gas-phase silylation Ti(CH3)2Cp2 + SiH4 → Ti(SiH3)(CH3)Cp2 + CH4 | ωB97X-D3(BJ) | newly formed Ti–Si bond distance in product 1: 2.49 Å | Mayer bond order (MBO) of the newly formed Ti–Si bond in the first product: 0.83 | net atomic charge of Ti in the first product by Hirshfeld partitioning: 0.23 e | d(H–C) of the new bond in the second product: 1.10 Å | Mayer bond order of the new H-C bond in the second product: 1.00